Computed values

Within r2SCAN+rVV10, tetragonal BaGa2Te4 [I-4] is found to have a magnetization M of 0.00 μB per atom.

BaAg2Te2 [I4/mmm] was studied in HSEsol, where its magnetization M equals 0.00 μB per atom.

Within r²SCAN, tetragonal NaW2O6 [P-4m2] is found to have a magnetization M of 0.11 μB per atom.

Within r²SCAN, tetragonal Hf2MnFe [P4/mmm] is found to have a magnetization M of 0.34 μB per atom.

Within r2SCAN+rVV10, monoclinic RbRu2O5(OH) [Cm] is found to have a magnetization M of 0.00 μB per atom.

Within GGA-PBE, BaGdCuSe3 [Cmcm] is found to have a magnetization M of 0.00 μB per atom.

Within r2SCAN+rVV10, monoclinic K2CuPdCl6 [Pc] is found to have a magnetization M of 0.00 μB per atom.

NiTeO4 [P21/c] was studied in r2SCAN+U+rVV10, where its magnetization M equals 0.00 μB per atom.

Within GGA-PBEsol, cubic Ni4IrTe4 [Fm-3m] is found to have a magnetization M of 0.00 μB per atom.

Lu5Ta3O6N6 [P1] was studied in HSE, where its magnetization M equals 0.00 μB per atom.

Within HSE, cubic LiCaSb [F-43m] is found to have a magnetization M of 0.00 μB per atom.

Within HSE, monoclinic Na2H2F3(HF2) [Cm] is found to have a magnetization M of 0.00 μB per atom.